First-principles data

| compound | space group | system | functional | remark | result |
|---|---|---|---|---|---|
| (101)-oriented α-cristobalite SiO₂ with 4.9 × 10¹⁴ surface Si-CH₃ groups/cm² | - | O atom (in CO; bonded to C) of reacted CO (turned into C2H3O (with CH3 from the slab, on Si)), θ = 0.61 nm⁻² | r²SCAN+rVV10 | other products may be lower | bond length O-C 1.22 Å; height above the adsorbate-free surface's top heavy atom 0.0 Å |
| bare TiN(100) | - | reaction [C2F3O2]* + MoO2Cl2 → Cl* + [C2F3O2]MoO2Cl* at a full inhibitor layer of CF3COOH (bound by CF3COOH → C2O2F3* + ½ H2; 5.6 per nm²), 1.78 nm² cell | r²SCAN+rVV10 | not checked against measurements; from a constrained structure, not a true saddle | transition-state energy (relative to the separated reactants) 2.91 eV; activation barrier (from the adsorbed state) 3.21 eV |
| an isolated pair of neutral Cu and Kr atoms | - | lowest electronic state found, head-on collision, by centre-of-mass energy | scalar-relativistic MP2 | not checked against measurements | distance of closest approach (at 1 eV) 2.031 Å; distance of closest approach (at 3 eV) 1.783 Å; distance of closest approach (at 10 eV) 1.527 Å; distance of closest approach (at 30 eV) 1.285 Å; distance of closest approach (at 100 eV) 1.019 Å; distance of closest approach (at 300 eV) 0.803 Å |
| ordered Hf₀.₅Zr₀.₅O₂ | #7 | C-for-O substitution neighboring a H interstitial defect (C_{O}–Hᵢ), atomically ordered alloy, global-minimum geometry for each charge state q | r2SCAN meta-GGA | not checked against measurements | relaxation volume (charge +1, Fermi level at the valence band top) 6.6 Å³; relaxation volume (charge +1, Fermi level at the conduction band bottom) 8.7 Å³; slope of the formation energy with tensile biaxial strain in the (001) plane (charge +1, Fermi level at the valence band top) -93 meV/%; slope of the formation energy with tensile strain under uniaxial stress along [100] (charge +1, Fermi level at the valence band top) 9 meV/% |
| L10 TiAl(111) with a flat, clean surface | - | primitive surface unit cell | r2SCAN meta-GGA | - | relaxation of the top interlayer spacing (negative if it contracts) -0.3 % |
| bare amorphous InGaZnO4 | - | surface Zn atom (bonded to 3 O, and to Cl of the adsorbate; 1.6 Å below the adsorbate-free surface's top heavy atom) beside intact adsorbed TaCl5, coverage 0.86 per nm² | r²SCAN on r²SCAN+rVV10 geometries | one small patch, and a learned potential made the glass; partly dissociated, with a bond stretched by over 18%; a bond of the surface opens | Bader charge of Zn (ground state) 1.28 e; Bader charge of Zn (with the core hole, counting its charge) 1.86 e |
| monoclinic hafnium oxide | #14 | F-for-O substitution neighboring a F-for-O substitution (F_{O}–F_{O}), charge -1, spin 1/2, on the O site with 3 Hf at a mean 2.08 Å and the O site with 3 Hf at a mean 2.08 Å, about C1 symmetry, nucleus: Hf with 6 O at 2.03 to 2.39 Å and 1 F at 2.33 Å, 3.56 Å from the atom with the most spin | PBEsol on HSE06 geometries | - | net spin on the atom (in its Voronoi cell) 0.013 electrons |
| wurtzite Al0.75Sc0.25N with Zr on 6.25% of the cation sites and compensating vacancies on 2.08% of the cation sites | - | stress-free, one quasi-random Al32Sc12Zr3N48 cell, uniform polarization reversal through the layered hexagonal structure | r2SCAN meta-GGA | the same calculation in r2SCAN+rVV10 missed its lab check; real films switch at far lower fields | intrinsic coercive field from the path's steepest slope (forward) 14.5 MV/cm; intrinsic coercive field from the path's steepest slope (backward) 13.5 MV/cm |